Computed values

DFT (LDA) run on vanadium(III) oxide chloride (VOCl), neutral vacant vanadium site (Va_V) in a sheet, 24-atom cell, chemical potentials of the pure elements (remark: doubtful: it includes the strain energy of another functional's geometry) finished: formation enthalpy = 1.76 eV
PET-OMat-S (machine-learned potential) run on GeSi5N8 (space group Pm), neutral N vacancy (site 1 of 8), 28-atom cell, from the pure elements finished: formation enthalpy = 4.61 eV
MACE-MPA-0 (machine-learned potential) run on GaAl₂P₂As (space group P1), neutral gallium-on-aluminum antisite defect (Ga_Al) (site 2 of 4), 24-atom cell, chemical potentials of the pure elements finished: formation enthalpy = 0.34 eV
DFT-PBEsol run on AlInO₃ (space group R3c), neutral aluminum-on-indium antisite defect (Al_In), 40-atom cell, chemical potentials of the pure elements finished: formation enthalpy = -3.13 eV
DFT-r2SCAN run on rocksalt tantalum monocarbide, neutral interstitial hydrogen (Hᵢ), supercell size: 32 atoms, chemical potential limit: Ta-rich (remark: doubtful: it includes the strain energy of another functional's geometry) finished: formation enthalpy = 2.05 eV
vdW-DF-cx run on zincblende gallium(III) phosphide (space group F4̄3m), neutral vacant gallium site (Va_Ga), supercell size: 32 atoms, chemical potential limit: Ga-rich (remark: doubtful: it includes the strain energy of another functional's geometry) finished: formation enthalpy = 4.18 eV
revPBE+D3(BJ) run on InGa3P4 (space group R3m), neutral In vacancy, 32-atom cell, from the pure elements (remark: doubtful: it includes the strain energy of another functional's geometry) finished: formation enthalpy = 3.15 eV
DFT-r2SCAN run on zirconium sulfocarbide MAX phase (space group P6₃/mmc), neutral vacant sulfur site (Va_S), 32-atom cell, chemical potentials of the pure elements finished: formation enthalpy = 4.52 eV